{"formula": "orthorhombic Ga4PAsSb2", "sg": "Pmm2", "case": "-0.75% uniaxial strain along [010]", "xc": "DFT-r2SCAN", "lowest q = 0 optical phonon frequency ν_opt (minus sign if imaginary) [cm^-1]": 58.17}
{"formula": "monoclinic Cd2HgZnS4", "sg": "Cm", "xc": "DFT-PBEsol", "lowest q = 0 optical phonon frequency ν_opt (minus sign if imaginary) [cm^-1]": 29.96}
{"formula": "cubic tetrafluorosilane (SiF4)", "sg": "I-43m", "xc": "rVV10", "lowest q = 0 optical phonon frequency ν_opt (minus sign if imaginary) [cm^-1]": 118.9}
{"formula": "triclinic scandium dioxide (ScO2)", "sg": "P-1", "case": "+1% uniaxial strain along [001]", "xc": "DFT-r2SCAN", "lowest q = 0 optical phonon frequency ν_opt (minus sign if imaginary) [cm^-1]": 90.37}
{"formula": "Zn2Al2Se5", "sg": "P-3m1", "xc": "r²SCAN+D3(BJ)", "lowest q = 0 optical phonon frequency ν_opt (minus sign if imaginary) [cm^-1]": -61.64}
{"formula": "CsKSe", "sg": "P42/mmc", "case": "on the lattice of CsKS", "xc": "DFT-HSE06", "lowest q = 0 optical phonon frequency ν_opt (minus sign if imaginary) [cm^-1]": 49.03}
{"formula": "tetragonal ZrTiNi2Ge4", "sg": "P4mm", "xc": "HISS", "lowest q = 0 optical phonon frequency ν_opt (minus sign if imaginary) [cm^-1]": 95.99}
{"formula": "tetragonal TiZrBi", "sg": "I4/mmm", "xc": "DFT-PBEsol", "lowest q = 0 optical phonon frequency ν_opt (minus sign if imaginary) [cm^-1]": 58.82}
{"formula": "rhombohedral Ta2GaB", "sg": "R3m", "case": "on the lattice of Ta2GaC", "xc": "DFT-HSE06", "lowest q = 0 optical phonon frequency ν_opt (minus sign if imaginary) [cm^-1]": 118.5}
{"formula": "orthorhombic Ru4NiPdAl4", "sg": "Amm2", "case": "-0.5% uniaxial strain along [001]", "xc": "MACE-MPA-0 (machine-learned potential)", "lowest q = 0 optical phonon frequency ν_opt (minus sign if imaginary) [cm^-1]": 39.78}
{"formula": "Li2SrSe2", "sg": "P-3m1", "xc": "PBEsol+D3(BJ)", "lowest q = 0 optical phonon frequency ν_opt (minus sign if imaginary) [cm^-1]": 105.8}
{"formula": "anti-CdI2-type dititanium oxide", "case": "+1% uniaxial strain along [1-100]", "xc": "DFT-PBEsol", "lowest q = 0 optical phonon frequency ν_opt (minus sign if imaginary) [cm^-1]": 158.2}
{"formula": "tetragonal MnInAl2", "sg": "I4/mmm", "xc": "HISS", "remark": "doubtful", "lowest q = 0 optical phonon frequency ν_opt (minus sign if imaginary) [cm^-1]": 102.7}
{"formula": "tetragonal InGa2Sb3", "sg": "I-4m2", "xc": "DFT-r2SCAN", "lowest q = 0 optical phonon frequency ν_opt (minus sign if imaginary) [cm^-1]": 51.10, "directionally averaged lattice thermal conductivity κL at 300 K [W m-1 K-1]": 14.62, "κph(300 K) perpendicular to the c axis [W m-1 K-1]": 15.99, "lattice thermal conductivity (κxx + κyy + κzz)/3 at 300 K with one isotope per element [W m-1 K-1]": 14.81}
{"formula": "LaFCl2", "sg": "P63/mmc", "xc": "PBEsol+D3", "lowest q = 0 optical phonon frequency ν_opt (minus sign if imaginary) [cm^-1]": 42.50}
{"formula": "tetragonal NiCu4", "sg": "I4/m", "xc": "DFT-r2SCAN", "lowest q = 0 optical phonon frequency ν_opt (minus sign if imaginary) [cm^-1]": 168.1}